NaBaHfTaO$_6$(100) surface in F$\bar{4}$3m
functional: DFT (r2SCAN)
γ$_{surf}$: 1.20 J/m^2

lead(II) oxide in I4$_1$/a
functional: hybrid DFT (HSE06)
formation enthalpy: -1.01 eV per atom
observed: PbO (β (yellow)): formation enthalpy -51.94 kcal/mol (298 K)

Pt$_7$Te$_2$(10$\bar{1}$4) surface in R32
functional: r²SCAN+D4
γ$_{surf}$: 0.73 J/m^2

KLi$_8$CuCo$_5$Si$_5$O$_{20}$ in Cc
functional: r²SCAN+U
mean atomic volume: 11.0 Å³ per atom

RbSc$_{15}$O$_4$ in P6$_3$/mmc
functional: DFT (r2SCAN)
mean atomic volume: 19.9 Å³ per atom

Y$_{11}$AgNb$_3$ReO$_{28}$ in P1
functional: hybrid DFT (HSE06)
calculated band gap including spin-orbit coupling: 1.57 eV
theoretical density: 5.67 g cm⁻³
energy above the convex hull of competing phases: 41 meV per atom

Zn7GeF16 in Pm, (10-1) surface
functional: r²SCAN+rVV10
γ$_{surf}$: 0.65 J/m^2

OsSi$_4$P$_4$(10$\bar{1}$) surface in P1
functional: DFT (r2SCAN)
remark: may be polar
γ$_{surf}$: 1.53 J/m^2

Ti$_2$NbAu$_2$B$_4$(0001) surface in P$\bar{3}$m1
functional: DFT (r2SCAN)
adsorption energy of the undissociated H$_2$O molecule with the r²SCAN meta-GGA: -0.27 eV

Sm$_2$SnSb in R$\bar{3}$m
functional: DFT (r2SCAN)
mean atomic volume: 31.6 Å³ per atom

NiCo$_3$Sn$_6$Te$_6$ in P1
functional: DFT (r2SCAN)
elastic shear modulus: 49 GPa
Young's modulus: 121 GPa

Sb$_8$Te(20$\bar{3}$) surface in C2/m
functional: r²SCAN+rVV10
γ$_{surf}$: 0.28 J/m^2

Al$_2$WO$_6$(0001) surface in P$\bar{3}$1m
functional: DFT (r2SCAN)
remark: may be polar
γ$_{surf}$: 5.79 J/m^2

LaBiO2Te in I4mm, (100) surface
functional: r²SCAN+rVV10
γ$_{surf}$: 0.99 J/m^2

MgHfZr$_2$N$_4$ in P6$_3$/mmc
functional: DFT (r2SCAN)
theoretical density: 7.88 g cm⁻³
energy above the convex hull of competing phases: 51 meV per atom
atomization energy per atom: 6.59 eV per atom
density of states at the Fermi level: 0.11 per eV per atom

SrTh$_2$ON$_2$ in I4/mmm
functional: DFT (r2SCAN)
calculated energy gap: 0.00 eV